| formula | symmetry | system | functional | remark | result |
|---|---|---|---|---|---|
| rhombohedral Pb₃SnS₄ | R3̄m | biaxially strained by +2.4% in the (0001) plane, cell otherwise fixed | SevenNet-0 (machine-learned potential) | - | lowest optical phonon at the zone centre (negative if imaginary) -81.71 cm⁻¹ |
| trigonal Fe₂Al₃ | P3̄m1 | lattice parameters set to Fe₂Ga₃ values | HSE | - | lowest optical phonon at the zone centre (negative if imaginary) 20.81 cm⁻¹ |
| Cu3Au-type TiPt₃ | - | -2% uniaxial deformation along [111] | r²SCAN | - | lowest optical phonon at the zone centre (negative if imaginary) 96.97 cm⁻¹ |
| RuAuBi2O6 | R3 | - | r²SCAN | doubtful | lowest optical phonon at the zone centre (negative if imaginary) 32.37 cm⁻¹ |
| rhombohedral TiNbCuAl₃ | R3m | - | GGA-PBEsol | - | lowest optical phonon at the zone centre (negative if imaginary) 119.4 cm⁻¹ |
| PdAu2AgIn | P3m1 | on the lattice of CoAu2AgIn | PET-OMat-S (machine-learned potential) | - | lowest optical phonon at the zone centre (negative if imaginary) 71.27 cm⁻¹ |
| orthorhombic LuGa₂N₃ | Imm2 | lattice parameters set to LuAl₂N₃ values | GGA-PBEsol | - | lowest optical phonon at the zone centre (negative if imaginary) 102.7 cm⁻¹ |
| beta-NiMn | - | +3% uniaxial deformation along [111] | HISS | - | lowest optical phonon at the zone centre (negative if imaginary) 230.1 cm⁻¹ |
| monoclinic ordered CdSiP₀.₅Sb₁.₅ | C2 | - | r²SCAN | - | lowest optical phonon at the zone centre (negative if imaginary) 43.65 cm⁻¹ |
| orthorhombic TaW₂MoSi₈ | Pmmm | - | GGA-PBEsol | - | lowest optical phonon at the zone centre (negative if imaginary) 143.9 cm⁻¹; electron-phonon coupling constant λ 0.224; electrons' mean free path at 300 K 11.31 nm |
| CrB-type YCo | Cmcm | - | GGA-PBEsol | - | lowest optical phonon at the zone centre (negative if imaginary) 109.1 cm⁻¹ |
| LaPtBiO6 | P312 | - | MACE-MPA-0 (machine-learned potential) | - | lowest optical phonon at the zone centre (negative if imaginary) 89.22 cm⁻¹ |